DFT results

r2SCAN gives an IrAl₃(0001) slab in P6₃/mmc, No. 194 (Na₃As-type, stepped cut, 15.5 Å slab, 8.53 × 8.53 Å cell with a 60° angle, one face, Ir 1.14 Å deeper than the outermost atom) (remark: r2SCAN probably overstates the clean faces' magnetism; may depend on the slab's thickness) a Bader charge of -4.78 e and a shortest Ir-Al distance of 2.516 Å.